Computed values

crystal & space group & case & functional & remark & solute–vacancy binding enthalpy at 0 K (positive when the pair is bound) [eV] \\
\hline
OsAl & Pm-3m & Li migration by the vacancy mechanism, on Os's site, paired with a vacancy of Os & RPBE on r2SCAN geometries & not checked against measurements & 0.26 \\
ScAl & #221 & Zr diffusing by the vacancy mechanism, on Sc's site, paired with a vacancy of Sc & PBEsol on r2SCAN geometries & not checked against measurements & 0.08 \\
niobium carbide (NbC) & #225 & Ni diffusing by the vacancy mechanism, on C's site, paired with a vacancy of C & DFT-r2SCAN & not checked against measurements & -0.05 \\
W2C & P-31m & Li migration by the vacancy mechanism, on W's site, paired with a vacancy of W & RPBE on r2SCAN geometries & not checked against measurements & 0.16 \\
Ni3Si & Pm-3m & Ge migration by the vacancy mechanism, starting from Ge on Ni's site and a vacancy of Ni, whose lowest pair has Ge moved to Si's site & DFT-r2SCAN & not checked against measurements; the host rearranges differently round the pair and the lone vacancy & 0.37 \\
molybdenum monocarbide (MoC) & #187 & Bi diffusing by the vacancy mechanism, on Mo's site, paired with a vacancy of Mo & RPBE on r2SCAN geometries & not checked against measurements; the host rearranges differently round the pair and the lone vacancy & 1.42 \\
Mo3Si & Pm-3n & Ta migration by the vacancy mechanism, on Mo's site, paired with a vacancy of Mo & PBEsol on r2SCAN geometries & not checked against measurements & 0.15 \\
NbB2 & P6/mmm & Be migration by the vacancy mechanism, on Nb's site, paired with a vacancy of Nb & PBEsol on r2SCAN geometries & not checked against measurements & 0.32 \\
purple plague (AuAl$_2$) & #225 & Ga diffusing by the vacancy mechanism, on Al's site, paired with a vacancy of Al & RPBE on r2SCAN geometries & not checked against measurements & 0.09 \\
tantalum disilicide (TaSi$_2$) & #180 & Re diffusing by the vacancy mechanism, on Ta's site, paired with a vacancy of Ta & PBEsol on r2SCAN geometries & not checked against measurements & 0.32 \\
PtAl2 & Fm-3m & Sc migration by the vacancy mechanism, on Al's site, paired with a vacancy of Al & DFT-r2SCAN & not checked against measurements & 0.20 \\
ZrC & Fm-3m & Fe migration by the vacancy mechanism, on Zr's site, paired with a vacancy of Zr & RPBE on r2SCAN geometries & not checked against measurements & 2.04 \\
rhodium silicide (RhSi) & #62 & Mn diffusing by the vacancy mechanism, on Rh's site, paired with a vacancy of Rh, axes b < a < c & DFT-r2SCAN & not checked against measurements & 0.21 \\
ruthenium monosilicide (RuSi) & #221 & Ge diffusing by the vacancy mechanism, on Si's site, paired with a vacancy of Si & DFT-r2SCAN & not checked against measurements & 0.09 \\
MoN & Pnma & Ta migration by the vacancy mechanism, on Mo's site, paired with a vacancy of Mo, axes b < c < a & DFT-r2SCAN & not checked against measurements; the perfect host can distort, which makes this less sure & 0.34 \\
NiSi2 & Fm-3m & Fe migration by the vacancy mechanism, on Ni's site, paired with a vacancy of Ni & DFT-r2SCAN & not checked against measurements & -0.01 \\
RuTi & #221 & Hf diffusing by the vacancy mechanism, starting from Hf on Ru's site and a vacancy of Ru, whose lowest pair has Hf moved to Ti's site & RPBE on r2SCAN geometries & not checked against measurements; a structure wasn't relaxed in its final electronic state; may not be converged with the cell's size; the host rearranges differently round the pair and the lone vacancy & 0.89 \\
niobium trialuminide (NbAl$_3$) & #139 & Pd diffusing by the vacancy mechanism, on Al's site, paired with a vacancy of Al & PBEsol on r2SCAN geometries & not checked against measurements & -0.23 \\
niobium nitride (NbN) & #187 & Os diffusing by the vacancy mechanism, on N's site, paired with a vacancy of N & optB86b-vdW on r2SCAN geometries & not checked against measurements; may not be converged with the cell's size & 1.90 \\
cobalt disilicide (CoSi$_2$) & #225 & Hf diffusing by the vacancy mechanism, starting from Hf on Co's site and a vacancy of Co, whose lowest pair has Hf moved to Si's site & optB86b-vdW on r2SCAN geometries & not checked against measurements; a structure wasn't relaxed in its final electronic state; the host rearranges differently round the pair and the lone vacancy & 1.19 \\
Nb4N3 & I4/mmm & Y migration by the vacancy mechanism, on Nb's site, paired with a vacancy of Nb & RPBE on r2SCAN geometries & not checked against measurements & 0.07 \\
tantalum diboride (TaB$_2$) & #191 & In diffusing by the vacancy mechanism, on Ta's site, paired with a vacancy of Ta & optB86b-vdW on r2SCAN geometries & not checked against measurements & 0.18 \\
iridium oxide (IrO$_2$) & #136 & Ag diffusing by the vacancy mechanism, on Ir's site, paired with a vacancy of Ir & DFT-r2SCAN & not checked against measurements; a structure wasn't relaxed in its final electronic state & 0.09 \\
Ni2Al3 & P-3m1 & Hf migration by the vacancy mechanism, on Al's site, paired with a vacancy of Al & optB86b-vdW on r2SCAN geometries & not checked against measurements; the host rearranges differently round the pair and the lone vacancy; in the lowest pair an atom of Ni has filled the Al vacancy and left its own site empty & 0.74 \\
ZrSi2 & Cmcm & Pd migration by the vacancy mechanism, on Zr's site, paired with a vacancy of Zr, axes c < a < b & DFT-r2SCAN & not checked against measurements & -0.15 \\
IrAl & #221 & Re diffusing by the vacancy mechanism, on Al's site, paired with a vacancy of Al & PBEsol on r2SCAN geometries & not checked against measurements & 0.20 \\
vanadium nitride (VN) & #187 & Ag diffusing by the vacancy mechanism, on V's site, paired with a vacancy of V & PBEsol on r2SCAN geometries & not checked against measurements; a structure wasn't relaxed in its final electronic state & 0.40 \\
zirconium diboride (ZrB$_2$) & #191 & Be diffusing by the vacancy mechanism, on Zr's site, paired with a vacancy of Zr & RPBE on r2SCAN geometries & not checked against measurements; may not be converged with the cell's size & 0.14 \\
titanium disilicide (TiSi$_2$) & #70 & Co diffusing by the vacancy mechanism, starting from Co on Si's site and a vacancy of Si, whose lowest pair has Co moved to Ti's site, axes a < b < c & RPBE on r2SCAN geometries & not checked against measurements; the host rearranges differently round the pair and the lone vacancy & 0.72 \\
zirconium nitride (ZrN) & #225 & Sb diffusing by the vacancy mechanism, on Zr's site, paired with a vacancy of Zr & RPBE on r2SCAN geometries & not checked against measurements & 0.28 \\
diniobium nitride (Nb$_2$N) & #162 & Pt diffusing by the vacancy mechanism, on Nb's site, paired with a vacancy of Nb & DFT-r2SCAN & not checked against measurements & 0.28 \\
ruthenium aluminide (RuAl) & #221 & La diffusing by the vacancy mechanism, on Al's site, paired with a vacancy of Al & DFT-r2SCAN & not checked against measurements; a structure wasn't relaxed in its final electronic state; the vacancy wasn't relaxed in its final electronic state; in the lowest pair an atom of Ru has filled the Al vacancy and left its own site empty & 1.02 \\